Calculations on the pure edge threading dislocation with b = 1/3⟨11-20⟩ in hexagonal indium nitride InN in No. 186 (Burgers vector 1/3⟨11-20⟩, line along [0001], glide plane (1-100), core structure: 5/7 ring, dipole array with cores 19 Å apart) with r²SCAN (remark: not checked against measurements; the cell has little or no gap, so it may not be converged) yield a shortest In–N bond in the dislocation core of 2.10 Å, a max. In-N bond length (dislocation core) of 2.32 Å, an In-In bond length at the dislocation core of 2.57 Å and a N-N bond length at the dislocation core of 1.52 Å.